PBEsol run on CaPd3B [P4mm], +1.5% shear deformation between [001] and [110] finished: minimum optical phonon frequency ω_min at the Γ point (imaginary modes negative) = 114.3 cm-1